Hf4Nb2ZnB10 in R-3m was studied in r²SCAN, where its crystal density equals 9.82 g/cc, its decomposition energy (negative if stable) equals 60 meV atom⁻¹, its cohesive energy (E_coh) equals 6.88 eV/atom and its DOS at EF equals 0.24 per eV per atom.

Within r2SCAN+rVV10, Fm-3m SrS(100) on Cmc21 Al4CO4(010) is found to have a work of separation per unit area of 0.510 J/m², a shortest interfacial contact distance of 2.24 Å and an interface dipole barrier of -1.27 eV.

Pm-3m Ca3BiN(110) on Pm-3m CsPbF3(110) was studied in r2SCAN+rVV10 with HSE06 band edges, where its valence-band edge of Ca3BiN above that of CsPbF3 equals 3.11 eV and its conduction-band edge of Ca3BiN above that of CsPbF3 equals 1.05 eV.

Within r2SCAN+rVV10, an orthorhombic NbB(010)/cubic Si(110) stack (remark: this method failed a lab check: work of separation) is found to have a work of separation per unit area of 4.15 J/m².

an orthorhombic RuB2(110)/tetragonal Ba2SnO4(001) stack was studied in r2SCAN+rVV10, where its shortest interfacial contact distance equals 1.34 Å and its interface dipole barrier equals 3.29 eV.

The (131) surface of ZrNi2RuBe2 in Cmmm (no spin) was studied in r²SCAN, where its surface energy per unit area equals 2.5 J/m².

Within r²SCAN, Zn2GaTaN4 in I-42m is found to have a shear elastic modulus of 73 GPa and a modulus of elasticity in tension of 193 GPa.

Within HSE06 + SOC, the InxGa1−xN (x = 0.3125)–In0.0625Al0.875Ga0.0625N heterointerface on a (0001) ZnO substrate is found to have a conduction-band edge of In0.0625Al0.875Ga0.0625N above that of In0.3125Ga0.6875N of 1.66 eV, a computed band gap of In0.3125Ga0.6875N of 1.98 eV and a computed band gap of In0.0625Al0.875Ga0.0625N of 4.35 eV.